Computed values

When Tl2VCl5F in I4mm, tetragonal is calculated with r2SCAN+U+rVV10, the volume is 24.3 Å³ per atom.
We ran r2SCAN meta-GGA on Ca2Ru2Ga2C in C2/m, monoclinic and found that its volume is 18.4 Å³ per atom.
When Zr4N3 in C2/m, monoclinic is calculated with r2SCAN meta-GGA, the volume is 13.9 Å³ per atom.
We ran r2SCAN+U on CuFeRhO4 in P4122, tetragonal and found that its volume is 10.7 Å³ per atom.
When Cs2RbZnF6 in Fm-3m, cubic is calculated with r2SCAN meta-GGA, the volume is 19.2 Å³ per atom.
When Sc11Ag4Zn9 in Cmmm, orthorhombic is calculated with r2SCAN meta-GGA, the volume is 18.9 Å³ per atom.
When Y3Ni4Ge4 in Immm, orthorhombic is calculated with r2SCAN meta-GGA, the volume is 16.7 Å³ per atom.
When PdSe8Cl2 in Pbca is calculated with r2SCAN+rVV10, the volume is 26.9 Å³ per atom.
We ran r2SCAN meta-GGA on BaLa4Si3O13 in P63, hexagonal and found that its volume is 14.5 Å³ per atom.
We ran r2SCAN meta-GGA on ZrRhGa in P63/mmc, hexagonal and found that its volume is 16.4 Å³ per atom.
We ran r2SCAN+rVV10 on CsRu(NH3)6(ClO4)2Cl2 in R-3, rhombohedral and found that its volume is 10.8 Å³ per atom.
We ran r2SCAN+rVV10 on ordered Rb0.5Li0.5HgBr3 in P1, triclinic and found that its volume is 32.7 Å³ per atom.